Computed values

r2SCAN+U run on Rb2UBr5 (Pnma) finished: mean Bader charge (Rb) = 0.86 e, mean Bader charge (U) = 2.04 e, mean Bader charge (Br) = -0.75 e